Computed values

1. rhombohedral ordered Mg0.5Hg0.5Se (space group R3m, no. 160), (11-20) face, 10.7 Å film: r²SCAN+D3(BJ) (remark: doubtful: it includes the strain energy of another functional's geometry) surface energy per unit area 0.47 J m⁻²
2. monoclinic ordered In0.5Al0.5P0.25As0.75 (space group Cm, no. 8), (010) face, 6.2 Å film: LDA (remark: doubtful: it includes the strain energy of another functional's geometry) surface energy per unit area 0.84 J m⁻²
3. rhombohedral iron oxide (Fe2O3) (space group R-3c, no. 167), (0001) face, 4.4 Å film: PBE (remark: doubtful) surface energy per unit area 0.77 J m⁻² [experiment: Fe2O3 (R-3c): mean surface energy = 1.357 J/m²]
4. hexagonal ordered TiSi0.5Ge0.5 (space group P-6m2, no. 187), (010) face, 7.0 Å film: revPBE (remark: doubtful: it includes the strain energy of another functional's geometry) surface energy per unit area 1.51 J m⁻²
5. InGaBi2 (space group P42/nmc), (001) surface, 14.8 Å film: PW91 (remark: doubtful: it includes the strain energy of another functional's geometry) surface energy per unit area 0.20 J m⁻²
6. PtNiGeSi (space group Pmn21), (100) surface, 7.1 Å film: LDA (remark: doubtful: it includes the strain energy of another functional's geometry) surface energy per unit area 1.93 J m⁻²
7. low cristobalite (SiO2), (100) face, 7.6 Å film: non-SCC DFTB (tight binding) surface energy per unit area 0.56 J m⁻² [experiment: SiO2 (amorphous): mean surface energy = 0.26 J/m² (296 K, total surface energy (enthalpy), heat of solution)]
8. orthorhombic iridium selenide (Ir2Se3) (space group Pbcn, no. 60), (010) face, 12.6 Å film: PBE (remark: doubtful: it includes the strain energy of another functional's geometry) surface energy per unit area 1.08 J m⁻²